At the DFT (PBEsol) level, Hf2GaB6 (P6/mmm) shows a density of states within about 0.2 eV of the Fermi energy of 0.192 states/eV per atom.

According to PET-OMat-S (machine-learned potential), orthorhombic Pd₄Ba₄Te₃Se (Imm2) (+3% biaxial strain parallel to (010)) has a lowest optical phonon frequency at Γ (imaginary shown as negative) of 16.23 cm-1.

According to r2SCAN meta-GGA, monoclinic Zn₃CdSe₂STe (Cm) (remark: without LO-TO splitting) has an ω_max(Γ) of 269 cm-1.

At the DFT (PBEsol) level, LaZr3N4 (Pm-3m) shows an isotropic Poisson ratio (VRH) of 0.257, a polycrystalline P-wave velocity of 7.319 km/s, a transverse acoustic velocity vT in polycrystalline form of 4.188 km/s and a Debye temperature (elastic) of 584.9 K.

At the DFT (PBEsol) level, tetragonal AlGa₂P₃ (I-4m2) (+1.5% biaxial strain parallel to (001)) (remark: without LO-TO splitting) shows an ω_max(Γ) of 433 cm-1.

According to DFT (PBEsol), CuPt-ordered Ga₂SbAs (R3m) ((1,1) superlattice) has a V/N of 25.6 Å³/atom.

According to r2SCAN+rVV10, rhombohedral Zr₂SiN (R-3m) has a density of states within about 0.2 eV of the Fermi energy of 0.486 states/eV per atom and a mean magnitude of the group velocity on the Fermi surface of 5.568 10⁵ m/s.

According to PET-OMAD-S (machine-learned potential), CoAl4 (I4/mmm) has a Voigt–Reuss–Hill shear modulus of 48.99 GPa, a polycrystalline Young's modulus (Hill) of 126.3 GPa, a c11 of 212.5 GPa, a c12 of 48.52 GPa, a c13 of 62.64 GPa and a c33 of 139.4 GPa.

According to r2SCAN meta-GGA, tetragonal Ca₂LiNSe (P4/mmm) has a V/N of 18.5 Å³/atom.

According to DFT (PBEsol), cubic AgPtMo₆ (Pm-3) has an E_f of 0.11 eV per atom.

According to HSEsol, cubic CuAgLaSr (F-43m) (in the unit cell of CaLaAgCu) has a density of states within about 0.2 eV of the Fermi energy of 0.663 states/eV per atom and a mean magnitude of the group velocity on the Fermi surface of 4.497 10⁵ m/s.

According to HSE06 hybrid DFT, orthorhombic GaPt₅ (Cmmm) has a density of states within about 0.2 eV of the Fermi energy of 0.593 states/eV per atom, a Voigt–Reuss–Hill shear modulus of 63.01 GPa, a polycrystalline Young's modulus (Hill) of 174.5 GPa, an isotropic Poisson ratio (VRH) of 0.385, a polycrystalline P-wave velocity of 4.166 km/s and a transverse acoustic velocity vT in polycrystalline form of 1.805 km/s.